First-principles data

We ran r²SCAN on monoclinic MgHf2O5 (magnesium hafnium oxide) (Cc) (no spin) and found that its volume is 12.2 Å³/atom.
When monoclinic Ti5As2 (titanium arsenide) (P2_1/m) is calculated with r2SCAN+rVV10, the theoretical band gap is 0.00 eV.
We ran derived from the RPA on the spins' coupling (on r2SCAN+U's orbitals) on monoclinic Co5O7Te (P2_1) and found that its lead of the best antiparallel order over parallel spins by the RPA is 76 meV per magnetic atom.
We ran r²SCAN on triclinic CaGeO4 (P-1) and found that its energy of formation is -2.04 eV/atom.
When orthorhombic InWO3 (indium tungsten oxide) (Pmc2_1) is calculated with r²SCAN, the theoretical band gap is 0.00 eV.
When monoclinic arsenic monofluoride (AsF) (P2_1) is calculated with r2SCAN+rVV10, the theoretical least direct gap is 0.57 eV.
We ran r²SCAN on cubic La3Th4Ga3 intermetallic (Im-3m) and found that its volume is 30.7 Å³/atom.
We ran r²SCAN on the (112) face of orthorhombic dichromium phosphide (Cr2P) (Pnma) and found that its surface energy is 1.33 J/m2.
We ran r²SCAN on cubic barium chloride and found that its energy of formation is -2.95 eV/atom. As measured, BaCl2 (orthorhombic, Pnma) has a formation enthalpy of -845 kJ/mol.
We ran rev-vdW-DF2 on orthorhombic palladium disulfide and found that its net moment is 0.00 μB/atom.
When triclinic Cu2F18Sc3Sr3Zn (P-1) (no spin) is calculated with r²SCAN, the energy of formation is -3.61 eV/atom.
We ran r²SCAN on SrYGaTe4 (I4/mcm) and found that its net moment is 0.00 μB/atom.
We ran r²SCAN on cubic YBe4Al intermetallic (F-43m) and found that its energy of formation is 0.13 eV/atom.
When rhombohedral La2NbAg intermetallic (R-3m) is calculated with r²SCAN, the volume is 26.0 Å³/atom.
We ran r2SCAN+rVV10 on triclinic Pb3ZrO5 (lead zirconium oxide) (P-1) and found that its density is 8.22 g/cm³, its energy above competing phases is 79 meV/atom and its cohesive energy is 5.32 eV/atom.
When orthorhombic Fe2O3SeSi (Cmcm) is calculated with r2SCAN+rVV10, the energy of formation is -1.73 eV/atom.